DFT (r2SCAN) run on K₄HfO₄ [P-1] finished: mean atoms-in-molecules (AIM) charge on K = 0.82 e, mean atoms-in-molecules (AIM) charge on Hf = 2.41 e, mean atoms-in-molecules (AIM) charge on O = -1.42 e
DFT (r2SCAN) run on Cu₉Se₈ [R3m] finished: mean atoms-in-molecules (AIM) charge on Cu = 0.48 e, mean atoms-in-molecules (AIM) charge on Se = -0.54 e